{"formula": "tetragonal Ba2HFI2", "sg": "P-4m2", "case": "1/1 superlattice", "xc": "LDA", "remark": "doubtful", "reciprocal of the direction-averaged inverse hole effective mass [m₀]": 0.940}